r²SCAN gives PbHfO3 (R3c) a density ρ of 10.11 g cm⁻³, an energy above the convex hull of competing phases of 18 meV/atom and a cohesive energy of 6.30 eV atom⁻¹.

r²SCAN predicts that hexagonal K₄LiNb₃O₁₀ (P6₃mc) has a density ρ of 3.45 g cm⁻³, an energy above the convex hull of competing phases of 40 meV/atom and a cohesive energy of 5.53 eV atom⁻¹.

r²SCAN+D4 predicts that tetragonal (PCl₄)(SeCl₅) (P4/nmm) has a density ρ of 2.43 g cm⁻³ and an energy above the convex hull of competing phases of 18 meV/atom.

r²SCAN+rVV10 predicts that monoclinic Na₂CS₃ (C2/c) has a density ρ of 1.68 g cm⁻³, an energy above the convex hull of competing phases of 194 meV/atom and a cohesive energy of 3.70 eV atom⁻¹.

r²SCAN predicts that tetragonal Ti₃Ag₃O (P4/mmm) has a density ρ of 7.60 g cm⁻³, a cohesive energy of 4.46 eV atom⁻¹ and a Fermi-level density of states of 0.371 per eV per atom.

r²SCAN gives NaBaPtH3 (P63/mmc) a density ρ of 6.05 g cm⁻³, an energy above the convex hull of competing phases of 30 meV/atom and a cohesive energy of 3.18 eV atom⁻¹.

r²SCAN+rVV10 gives LiBaSb (P63/mmc) a density ρ of 4.66 g cm⁻³, an energy above the convex hull of competing phases of -69 meV/atom and a cohesive energy of 3.36 eV atom⁻¹.

r²SCAN gives cubic Cu₃TaPdTe₄ (P-43m) a density ρ of 7.38 g cm⁻³, an energy above the convex hull of competing phases of 143 meV/atom and a cohesive energy of 3.83 eV atom⁻¹.

r²SCAN+rVV10 gives rhombohedral In₂TeBr (R-3m) a density ρ of 5.74 g cm⁻³, an energy above the convex hull of competing phases of 140 meV/atom, a cohesive energy of 2.77 eV atom⁻¹ and a Fermi-level density of states of 0.47 per eV per atom.

r²SCAN+rVV10 gives orthorhombic MnAlSi (Fdd2) a density ρ of 4.97 g cm⁻³, an energy above the convex hull of competing phases of 64 meV/atom and a cohesive energy of 4.29 eV atom⁻¹.

r²SCAN+U gives delafossite AgCoO2 (R-3m) a density ρ of 7.57 g cm⁻³ and an energy above the convex hull of competing phases of -85 meV/atom.

r²SCAN predicts that hexagonal TiBeB (P-6m2) (NSP calculation) has a density ρ of 3.86 g cm⁻³, a cohesive energy of 5.47 eV atom⁻¹ and a Fermi-level density of states of 0.345 per eV per atom.